{"formula": "monoclinic Sn₂GeSi₃N₈", "sg": "No. 5", "case": "neutral germanium-on-silicon antisite defect (site 1 of 2), 28-atom simulation cell, with respect to the elemental phases", "xc": "r²SCAN", "remark": "doubtful: it includes the strain energy of another functional's geometry", "defect formation enthalpy ΔHf [eV]": 2.5}
{"formula": "EuGe2-type CaSi2", "sg": "P-3m1", "case": "neutral C interstitial, 27-atom cell, Ca-rich", "xc": "PET-OMAD-S (machine-learned potential)", "defect formation enthalpy ΔHf [eV]": 1.5}
{"formula": "cubic double perovskite strontium aluminum tantalate", "case": "neutral lithium interstitial, 40-atom simulation cell, with respect to the elemental phases", "xc": "GGA-PBEsol", "defect formation enthalpy ΔHf [eV]": 2.6}
{"formula": "C16 Zr₂Fe", "case": "neutral interstitial iron, 24-site supercell, μ_Fe at the Fe-rich limit", "xc": "r2SCAN+rVV10", "remark": "doubtful: it includes the strain energy of another functional's geometry", "defect formation enthalpy ΔHf [eV]": 1.4}